First-principles data

r2SCAN+rVV10 predicts that Ga/Y co-doped rocksalt AlN with 12.5% Ga and 12.5% Y on the cation sites (stress-free, one quasi-random Al36Ga6Y6N48 cell) has a mean qB(Al) of 2.52 e, a mean qB(Y) of 1.99 e, a mean qB(Ga) of 1.71 e and a mean qB(N) of -2.35 e. harmonic transition-state theory on RPBE//rev-vdW-DF2 predicts that the transfer of one chlorine atom from SiH2Cl2* to the surface, leaving SiH2Cl*, on NiSi(111) (Ni/Si-terminated, 1.7 preadsorbed CH2CHCH2/nm²) (1.16 nm² cell) (remark: any barrier to entering the layer is left out; the saddle is mainly another motion than the bond's breaking) has a log₁₀ of the reaction probability per gas-surface collision at 300 °C, without blocking by the layer of -9.6. HISS predicts that N_O in amorphous In-Ga-Zn-O (In:Ga:Zn = 2:3:1) (Fermi level at the conduction band minimum, against ½N2 and ½O2) (remark: a learned potential made the glass; not checked against measurements, and a related check on crystals missed) has a standard deviation of the formation energy over sites, charge state +1 of 0.59 eV. r2SCAN ΔSCF on r2SCAN+rVV10 geometries gives a surface Al atom (bonded to 3 N, and to P of the adsorbate; 1.7 Å below the adsorbate-free surface's top heavy atom) beside intact adsorbed PH3 on (0001) surface of AlN with three fluorine atoms for every four outermost aluminum atoms (coverage 1.00 per nm²) (remark: its lab check passed, but had no case like this; the slab has an unscreened polarization field; the slab's own field lowers the top's lines by roughly 0.55 eV against the substrate's; its calibration, in a metal, may not carry over; a bond of the surface opens) an Al 2p3/2 core-level binding energy (CLBE, from the surface's pre-adsorption vacuum level, aligned to one measured peak) of 80.05 eV.